Simulation summary

ZnCd3Se8 (R-3) | DFT-PBEsol | polycrystalline longitudinal sound velocity 3.809 km/s | polycrystalline transverse sound velocity 1.872 km/s | Debye temperature from elastic wave velocities 220.0 K